Computed values

a-Si$_{3}$N$_{4}$ with 4.3 NH$_{2}$/nm² and 4.3 NH/nm², reaction [C2F3O2]* + Ru(EtCp)2 → EtCp* + [C2F3O2]Ru(EtCp) (Ru(EtCp)2 = bis(ethylcyclopentadienyl)ruthenium) at a full inhibitor layer of CF3COOH (bound by CF3COOH + NH2* → C2O2F3* + NH3; 3.4 per nm²), surface cell area 1.16 nm² by HSE06-D3(BJ)//r2SCAN+rVV10 (remark: not checked against measurements; a structure isn't fully relaxed; from a constrained structure, not a true saddle; its edge-sharing tetrahedra may be unusually reactive; one patch of a glass that a learned potential made; other bonds change too; the slab has a lower form) => E$_{TS}$ relative to the separated reactants 5.94 eV, E$_{a}$ from the adsorbed state 6.52 eV